Computed values

When Pt in an interstitial position (Pt_i) in Al1 As4 In3 (P-43m) (ordered alloy) is calculated with DD-RSH-CAM, the distance from the Pt atom to its nearest neighbour, As (charge +1) is 2.40 Å and the distance from the Pt atom to its nearest neighbour, Al (charge 0) is 2.49 Å.